- the gas-phase dissociative ionization e⁻ + CrCl3 → CrCl2⁺ + Cl + 2 e⁻: PBE0-D3(BJ)//ωB97X-D3(BJ) (remark: not checked against measurements) thermochemical threshold at 0 K 12.62 eV
- the gas-phase ion-pair formation e⁻ + Hf(SiH3)(OMe)3 → Hf(SiH3)(OMe)2⁺ + OCH3⁻ + e⁻: PBE0-D3(BJ)//ωB97X-D3(BJ) (remark: not checked against measurements) thermochemical threshold at 0 K 9.89 eV
- electron-induced dipolar dissociation of gaseous MoF5Cl into Cl⁻ and MoF5⁺: PBE0-D3(BJ)//ωB97X-D3(BJ) (remark: not checked against measurements) thermochemical threshold at 0 K 8.58 eV
- gas-phase dissociative ionization e⁻ + Ru(dmbd) → Ru⁺ + dmbd + 2 e⁻, dmbd: 2,3-dimethylbutadiene: ωB97M-V//ωB97X-D3(BJ) (remark: not checked against measurements; unsure, as CCSD(T) disagrees; an atom's spin-orbit lowering may be too small) thermochemical threshold at 0 K 9.24 eV
- gas-phase ion-pair formation e⁻ + SiEt → Si⁻ + C2H5⁺ + e⁻: PBE0-D3(BJ)//ωB97X-D3(BJ) (remark: not checked against measurements) thermochemical threshold at 0 K 9.49 eV
- gas-phase dissociative ionization e⁻ + MoCl3(OMe) → MoCl2(OMe)⁺ + Cl + 2 e⁻: B2GP-PLYP-D3(BJ)//ωB97X-D3(BJ) (remark: not checked against measurements) thermochemical threshold at 0 K 11.29 eV
- dissociative attachment process e + SiH2(PH3) → H + SiH(PH3)⁻ in the gas phase: CCSD(T)//ωB97X-D3(BJ) (remark: not checked against measurements) thermochemical threshold at 0 K 2.47 eV
- gas-phase dissociative electron attachment e⁻ + Co(MeCp)(CO) → Co(CO)⁻ + MeCp: ωB97M-V//ωB97X-D3(BJ) (remark: not checked against measurements; spin-contaminated) thermochemical threshold at 0 K 3.13 eV
- the gas-phase ion-pair formation e⁻ + SiMe2(OSiMe3)2 → SiMe2(OSiMe3)⁺ + OSiMe3⁻ + e⁻, parent molecule: octamethyltrisiloxane: PBE0-D3(BJ)//ωB97X-D3(BJ) (remark: not checked against measurements) thermochemical threshold at 0 K 8.85 eV
- gas-phase dissociative electron attachment e⁻ + Al(EtCp)Me2 → AlMe2⁻ + EtCp: r²SCAN-D4//ωB97X-D3(BJ) (remark: not checked against measurements) thermochemical threshold at 0 K 2.45 eV
- electron-impact cracking of TiH2Cl2 gas to TiHCl2⁺ + H + 2e⁻: CCSD(T)//ωB97X-D3(BJ) (remark: not checked against measurements; some of this molecule's thresholds have a large triples correction; a ground state's spin is unsure) thermochemical threshold at 0 K 10.89 eV
- dissociative electron ionisation of isolated CH3CF3 to CF3CH2⁺ + H + 2e⁻ (cation rearranged), parent molecule: 1,1,1-trifluoroethane: ωB97M-V//ωB97X-D3(BJ) thermochemical threshold at 0 K 13.36 eV
- the gas-phase dissociative electron attachment e⁻ + OsO2F → OsO2⁻ + F: B2GP-PLYP-D3(BJ)//ωB97X-D3(BJ) (remark: not checked against measurements) thermochemical threshold at 0 K 2.22 eV
- the gas-phase dissociative electron attachment e⁻ + TiCl3(OSiH3) → TiCl3 + SiH3O⁻: PBE0-D3(BJ)//ωB97X-D3(BJ) (remark: not checked against measurements) thermochemical threshold at 0 K 1.51 eV
- appearance of H⁺ from gaseous CHF2CF2CHF2 under electron impact (co-products: CHF2CF2CF2 + 2 e⁻), parent molecule: 1,1,2,2,3,3-hexafluoropropane: ωB97M-V//ωB97X-D3(BJ) thermochemical threshold at 0 K 17.80 eV
- gas-phase dissociative electron attachment e⁻ + BCl2(dmp) → BCl(dmp) + Cl⁻, dmp: 3-dimethylaminopropyl: PBE0-D3(BJ)//ωB97X-D3(BJ) (remark: not checked against measurements) thermochemical threshold at 0 K 1.44 eV